DFT results

When tetragonal PtZn2Au [P4/mmm, #123] is calculated with r²SCAN, the average volume per atom is 14.9 Å³/atom.